First-principles data

With r2SCAN with spin–orbit coupling, we obtain for La1 Rh1 [Cmcm, orthorhombic] (r²SCAN geometry, a < c < b setting) a Sharvin conductance per unit area through the (111) plane of 0.264 ×10¹⁵ S/m².
Calculations on Nb1 P1 Se1 [Immm, orthorhombic] (crystal structure from r²SCAN, cell edges a, b, c in order of increasing length) with r2SCAN with spin–orbit coupling yield a Sharvin conductance per unit area through the (001) plane of 0.215 ×10¹⁵ S/m², a Sharvin conductance per unit area through the (100) plane of 0.323 ×10¹⁵ S/m², a Sharvin conductance per unit area through the (010) plane of 0.332 ×10¹⁵ S/m², a Sharvin conductance per unit area through the (110) plane of 0.350 ×10¹⁵ S/m², a Sharvin conductance per unit area through the (101) plane of 0.317 ×10¹⁵ S/m² and a Sharvin conductance per unit area through the (011) plane of 0.326 ×10¹⁵ S/m².
With HSE, we obtain for fcc copper (remark: not checked against measurements) a Sharvin conductance per unit area through the (001) plane of 1.09 ×10¹⁵ S/m², a Sharvin conductance per unit area through the (110) plane of 1.17 ×10¹⁵ S/m², a Sharvin conductance per unit area through the (111) plane of 1.13 ×10¹⁵ S/m² and an orientation-averaged ballistic conductance per unit area of 1.14 ×10¹⁵ S/m².
Calculations on Ba1 Nb4 O6 [P4/mmm, tetragonal] (structure optimized with r2SCAN) with HSE yield a Sharvin conductance per unit area through the (001) plane of 0.224 ×10¹⁵ S/m², a Sharvin conductance per unit area through the (100) plane of 0.283 ×10¹⁵ S/m², a Sharvin conductance per unit area through the (110) plane of 0.243 ×10¹⁵ S/m², a Sharvin conductance per unit area through the (101) plane of 0.282 ×10¹⁵ S/m² and a Sharvin conductance per unit area through the (111) plane of 0.259 ×10¹⁵ S/m².